Calculated properties

We ran DFT (r2SCAN) on orthorhombic Al2 La1 Y1 [No. 44] and found that its ε′(633 nm) is -2.3 and its ε2 at 633 nm is 25.

When orthorhombic Au1 Ga2 Pd8 [No. 71] is calculated with DFT (r2SCAN), the average Bader charge of Pd is -0.15 e, the average Bader charge of Au is -0.20 e and the average Bader charge of Ga is 0.70 e.

We ran r2SCAN shifted to the HSE06 gap on RbNi(CN)2Br [I4/mmm] and found that its direct absorption onset at α = 1 μm⁻¹ is 3.83 eV, its calculated absorption onset energy minus bandgap is 0.24 eV, its direct absorption onset at α = 10 μm⁻¹ is 3.83 eV, its α at 589 nm (direct transitions only) is 0.00 per μm and its photovoltaic efficiency limit of a 0.5 μm film from direct optical transitions is 0.2 %.

We ran DFT (r2SCAN) on rhombohedral S2 Sc1 Y1 [No. 160] and found that its density of states at the Fermi energy is 0.20 per eV per atom.